[r2SCAN-D4//ωB97X-D3(BJ)] the reactant complex of the gas-phase abstraction Cu(dmap)2 + CH3 → Cu(CH3N(CH3)CH2C(CH3)O)(dmap) + CH4, singlet; dmap: 1-dimethylamino-2-propoxide (remark: not checked against measurements): enthalpy relative to the separated reactants at 298 K = -72.5 kJ/mol
[HSE06 hybrid DFT] B4 ZnO, platinum-on-zinc substitution, charge -1, spin 1/2, about Cs symmetry, nucleus: O with 4 Zn at 1.96 to 1.99 Å, 3.09 Å from the atom with the most spin: integrated p spin density inside the atomic PAW sphere = 0.034 electrons
[r2SCAN ΔSCF on HSE06 geometries] Si2N2O on (001)-oriented Si, O atom (bonded to 2 Si at 1.58 to 1.61 Å with an angle of 147°; 3.0 Å from the defect's centre; 2.6 Å into the amorphous Si2N2O from the interface) at a Si dangling bond (backed by two N and one O) with added F (charge 0; 3.2 Å into the amorphous Si2N2O from the interface) in a stack (remark: atoms' shifts narrowly missed their lab check; one small model of the interface): O 1s BE shift (reference: mean peak position inside the amorphous Si2N2O, defect absent) = -0.15 eV
[PBEsol ΔSCF on HSE06 geometries] orthorhombic Hf0.5Zr0.5O2(100) on amorphous SiO2, O atom (bonded to 1 Si at 1.63 Å, 1 Zr at 2.15 Å and 1 Hf at 2.24 Å; 2.8 Å from the defect's centre; at the interface) at an O vacancy (charge -2; 0.4 Å into the orthorhombic Hf0.5Zr0.5O2 from the interface) in a stack (remark: atoms' shifts narrowly missed their lab check; one small model of the interface; the alloy is an ordered stand-in): O 1s CLS referenced to the mean line inside the orthorhombic Hf0.5Zr0.5O2 without the defect = -0.06 eV, O 1s initial-state shift relative to the mean line in orthorhombic-phase Hf0.5Zr0.5O2 without the defect = -0.57 eV, final-state contribution to the O 1s core-level shift relative to the average line inside defect-free orthorhombic Hf0.5Zr0.5O2 = 0.51 eV
[LAK on r2SCAN geometries] amorphous multicomponent oxide with In, Ga and Zn cations in a mole ratio of 5:1:3, Zn atom (bonded to 4 O; 2.40 Å from the defect) at interstitial H (charge +1; as a hydroxyl; nearest metals Zn at 2.3 Å, Zn at 2.4 Å, Zn at 2.6 Å, In at 2.8 Å and Zn at 3.0 Å) (remark: such values missed their lab check; a learned potential made the glass): zinc-67 quadrupolar coupling C_Q = 20.1 MHz
[r2SCAN meta-GGA] Ga-Zn-O in the amorphous phase (Ga:Zn at. ratio 1:1), O atom (bonded to 2 Ga and 1 Zn; 3.25 Å from the defect) at interstitial H (charge -1; as a hydroxyl; nearest metals Zn at 2.2 Å, Zn at 2.3 Å, Zn at 2.4 Å, Zn at 2.5 Å and Zn at 2.8 Å) (remark: not checked against measurements; a learned potential made the glass; metals trap two of the electrons; includes a lasting rearrangement of the glass; without the cell's charged background, about 0.2 eV higher per unit of positive charge; with the core hole its sign may differ): initial-state contribution to the O 1s binding energy shift from the average over O atoms in the defect-free film = -0.12 eV, initial-state chemical shift of the O 1s XPS binding energy from the same atom's defect-free value = 0.07 eV
[LAK on r2SCAN geometries] In-Ga-O in the amorphous phase (In:Ga at. ratio 1:2), In atom (bonded to 5 O at 2.06 to 2.46 Å), no defects, quench #5 (remark: such values missed their lab check, which had only other elements; a learned potential made the glass): ¹¹⁵In nuclear quadrupole coupling constant (C_Q) = -88 MHz
[GGA-PBEsol] clean Pt(111), band of the Hf-Cl stretch of Cl bonded to Hf (2 modes per cell) at the reacting site after the step HfCl4 → HfCl3* + Cl*, 1.1 nm² supercell (remark: such values missed their lab check in r2SCAN+rVV10; the product may have lower forms): intensity-weighted average harmonic wavenumber = 362 cm⁻¹
[HSE06 ΔSCF on r2SCAN+rVV10 geometries] bare AlN(10-10), C atom (bonded to 3 H and N; one of 4 alike) of intact adsorbed Hf(NEtMe)4, coverage 0.59 per nm² (remark: not checked against measurements; partly dissociated, with a bond stretched by over 18%; at best metastable, as a reacted form is lower): C 1s CLS referenced to C bonded to 3 H and N in free Hf(NMeEt)4, average of 4 like atoms = -0.51 eV
[HSE06 hybrid DFT] oxygen interstitial near the heterointerface of an amorphous HfO2 film on amorphous InGa3Zn2O8, z = 3.4 Å into a-HfO2 (z = 0 at interface 2), bonding neighbors: q = +2, 2 Hf + 1 O, and q = -2, 3 Hf (remark: one site in one model; includes a wider rearrangement of the stack; the defect moves or rebonds away from this site; not converged with the cell's size; its depth differs with its charge; this method missed its lab check): defect level (+1/-2) above EV of a-InGa3Zn2O8 = 1.51 eV, depth of the (+1/-2) defect level below the conduction band edge of amorphous InGa3Zn2O8 = 1.35 eV, defect level (+1/-2) above EV of a-HfO2 = 1.42 eV, depth of the (+1/-2) defect level below the conduction band edge of amorphous HfO2 = 4.13 eV
[PBE0-D3(BJ) on r2SCAN+rVV10 geometries] amorphous SiOCN with 11% H (modelled as Si40O40N18C10H14), reaction Si-N + H2S → Si-SH + H-N of one molecule with one Si-N bond, mean over 3 typical bonds (remark: barely checked against measurements; the glass is a bond-switching model; probably about 0.2 eV too low, to judge by coupled cluster on molecules; at some sites the attacked bond doesn't fully break): saddle-point energy (isolated molecule + pristine glass taken as zero) = 2.04 eV, Ea (from the molecule's lowest state next to the bond) = 2.57 eV
[harmonic transition-state theory on optB88-vdW//rev-vdW-DF2] SiCl2CH3* → CH3* + SiCl2* on the Si-terminated HfSi(210) surface (b < c < a) (remark: the same calculation in rev-vdW-DF2 missed its lab check on barriers): log10 kf(200 °C) in s⁻¹ = -0.8, log10 kf(300 °C) in s⁻¹ = 1.6, log10 kf(400 °C) in s⁻¹ = 3.3, common logarithm of the rate constant of the back reaction in s⁻¹ per site, at 300 °C and unit coverages = 9.8
[HSE06-D3(BJ)//r2SCAN+rVV10] sixfold-coordinated site on the α-AlF3 (01-12) surface, ligand transfer F* + HBr → Br* + HF, which hands Br to a top Al atom (originally bonded to 6 F), surface unit cell of 1.92 nm² (remark: not checked against measurements): adsorption energy before reaction (negative if bound) = -0.92 eV, E_rxn, isolated reactants to isolated products = 0.24 eV, reaction energy to the adsorbed products, referenced to the separated reactants, excluding desorption = -1.14 eV, product desorption energy = 1.37 eV
[LC-ωPBE-D3(BJ)/SMD//B3LYP-D4] Al–Sb bond cleavage in Al(OH)2(H2O)-SbH2 (a cluster model of AlSb) by HCl in aqueous solution, 3 additional explicit water molecules, 1 M preassociated etchant, incoming ligand binds to the metal first (remark: this method missed its lab check; the change with temperature is unreliable; the metal has fewer neighbors than in many solids, so may react far more easily than its film; the metal may hold too few waters; ωB97M-V's barriers on metals are below measured ones): log10(k_Eyring/s⁻¹) per bond at 80 °C with 1 mol/L pre-associated etchant = 7.2
[rev-vdW-DF2//r2SCAN+rVV10] mono-Cl-terminated Si(100)-(2×1) (one Cl bonded to each dimer atom), etch step (*Si)2SnCl2 + Cl(g) → (*Si)SnCl3 + *Si• (Cl• breaking the Sn-Si back bond, from the Sn side; once the site has reacted with 1 Cl2; Sn in place of the reacting Si atom), surface unit cell of 1.18 nm² (remark: r2SCAN+rVV10 missed its lab check on barriers; a structure isn't fully relaxed; includes the strain of a crowded layer; its electronic state is in doubt; semilocal DFT tends to lower or remove radicals' barriers; without the halogen atom's spin-orbit coupling): relative energy of the transition state, with the separated reactants as zero = -0.54 eV
[r2SCAN + transition-state theory with a kT/h prefactor] an O vacancy near the interface of orthorhombic Hf0.5Zr0.5O2(100) on amorphous Al2O3, 0.8 Å into the orthorhombic Hf0.5Zr0.5O2 from interface 1, total charge +1, reaction: H in the O vacancy → the vacancy + H on a nearby anion (remark: one path at one site in one model; a higher saddle may be missing; not checked against measurements): log10 of the zero-point-energy-corrected forward reaction frequency in Hz (s⁻¹) at 125 °C = -37.2, log10 of the zero-point-energy-corrected forward reaction frequency in Hz (s⁻¹) at 400 °C = -16.5